Al(dmap)(CH3) adsorbed on Al/Cu-terminated η2-CuAl(001) (axes b < c < a), dmap: 1-dimethylamino-2-propoxide by rev-vdW-DF2 → Al–N bond distance in the adsorbate 2.11 Å, C–N bond distance in the adsorbate 1.48 Å
Al(dmap)(CH3)2 adsorbed on Al-terminated Ni2Al3(10-11), dmap: 1-dimethylamino-2-propoxide by rev-vdW-DF2 → Al–N bond distance in the adsorbate 2.13 Å, longest carbon-nitrogen bond length in the adsorbate 1.48 Å